{"formula": "TlBaUSe4", "sg": "I4mm", "xc": "r2SCAN+rVV10", "convex hull distance ΔE_hull [meV atom⁻¹]": 85, "cohesive energy [eV atom⁻¹]": 4.46, "calculated density [g/cm^3]": 6.30, "formation energy with SOC [eV atom⁻¹]": -1.396}
{"formula": "Sc5Ga2Sn2", "sg": "Cmce, No. 64", "xc": "r²SCAN", "principal component of the electric field gradient at the gallium site [×10²¹ V/m²]": 3.94, "Ga quadrupolar asymmetry parameter ηQ": 0.25, "Ga quadrupolar coupling magnitude [MHz]": 16.3, "highest zero-field quadrupole resonance frequency of the Ga nuclei [MHz]": 8.23, "principal component of the electric field gradient at the tin site [×10²¹ V/m²]": 14.8, "Sn quadrupolar asymmetry parameter ηQ": 0.07}
{"formula": "Cs2NaNiCl6", "sg": "P-3m1, No. 164", "xc": "r2SCAN+U+rVV10", "Na quadrupolar coupling magnitude [MHz]": 1.15, "highest zero-field quadrupole resonance frequency of the Na nuclei [MHz]": 0.575, "principal component of the electric field gradient at the nickel site [×10²¹ V/m²]": -0.07, "Ni quadrupolar asymmetry parameter ηQ": 0.00, "Ni quadrupolar coupling magnitude [MHz]": 0.257, "highest zero-field quadrupole resonance frequency of the Ni nuclei [MHz]": 0.129}
{"formula": "Rb4H4Te2O10·10H2O", "sg": "P-1, No. 2", "xc": "r2SCAN shifted to the HSE06 gap", "static refractive index n(0)": 1.55, "optical permittivity ε_opt": 2.41, "RI at 589 nm": 1.57, "static electronic birefringence": 0.027, "Δn(589 nm)": 0.029, "Abbe's number": 57}
{"formula": "ScNi3", "sg": "R-3m, No. 166", "xc": "r²SCAN", "slope of ln(magnetic moment) vs. ln(volume)": 2.32, "inverse volume compressibility [GPa]": 167}
{"formula": "Rh2CuZn", "sg": "Cm, No. 8", "xc": "r²SCAN", "Rh 4d electron count per atom (filled states)": 8.5, "rhodium 4d band centre (filled states only, Fermi level at zero) [eV]": -2.64, "Cu 3d electron count per atom (filled states)": 9.7, "copper 3d band centre (filled states only, Fermi level at zero) [eV]": -2.83, "Zn 3d electron count per atom (filled states)": 10, "zinc 3d band centre (filled states only, Fermi level at zero) [eV]": -7.26}
{"formula": "Ba2MnRuO6", "sg": "C2/m, No. 12", "xc": "r2SCAN+U", "Nv at 300 K [cm^-3]": 7.2e+19, "splitting between the top valence band and the next same-spin band [eV]": 0.61, "absolute energy difference between the majority- and minority-spin VBMs [eV]": 0.60}
{"formula": "Sr2La2MgTi3O12", "sg": "P2_1/c, No. 14", "xc": "r²SCAN", "effective mass of electrons [m0]": 0.75}